Formula  System  Theory  Remark  Solution energy (taking up rutile SnO2 and NH3 and giving off β-Ga2O3 and H2O) [eV per Sn]  Unsigned change in vacuum-level step relative to the undoped film [eV]
free-standing β-Ga2O3 (100) slab (C2/m phase) with 6 cation layers  indexed on a 12.2 × 3.0 × 5.8 Å cell, 2×1 cell, bare, doped with 1 Sn for Ga and 1 N for O per 35 Å² cell, dopants in the middle layers  PBEsol on r2SCAN+rVV10 geometries  not checked against measurements  1.573  0.15